Computed values

| formula | functional | remark | result |
|---|---|---|---|
| system of one F atom and an unsupported 1H-WSe2 monolayer with one vacant Se site in its upper face | transition-state theory on HSE06-D3(BJ) on r²SCAN+rVV10 geometries | not checked against measurements; bonds of the sheet break open; the atom probably desorbs more easily than it passes; rough, by a factor of ten or more; no tunnelling | base-10 log of the rate constant for penetrating the sheet in s⁻¹, from the site reached on landing from above, at 25 °C -76.5; base-10 log of the rate constant for penetrating the sheet in s⁻¹, from the site reached on landing from above, at 400 °C -26.8 |
| one F atom on free-standing graphene with a divacancy rebuilt as three pentagons and three heptagons | transition-state theory on r²SCAN+rVV10 | not checked against measurements; bonds of the sheet break open; the atom probably desorbs more easily than it passes; rough, by a factor of ten or more; no tunnelling | base-10 logarithm of the through-sheet barrier-crossing rate in s⁻¹ (from the landing position, 25 °C) -60.4; log10 of the prefactor for crossing the barrier through the sheet in s⁻¹, from where it lands, 25 °C 12.1; base-10 logarithm of the through-sheet barrier-crossing rate in s⁻¹ (from the landing position, 400 °C) -19.8; log10 of the prefactor for crossing the barrier through the sheet in s⁻¹, from where it lands, 400 °C 12.3 |
| system of one O atom and an unsupported 1H-MoS2 monolayer with one vacant S site in its upper face | transition-state theory on HSE06-D3(BJ) on r²SCAN+rVV10 geometries | not checked against measurements; bonds of the sheet break open; the guest pulls one of the sheet's atoms from its place; assumes that the spin changes freely; rough, by a factor of ten or more; no tunnelling | base-10 log of the rate constant for penetrating the sheet in s⁻¹, from the site reached on landing from above, at 25 °C -95.0; base-10 log of the rate constant for penetrating the sheet in s⁻¹, from the site reached on landing from above, at 400 °C -34.8 |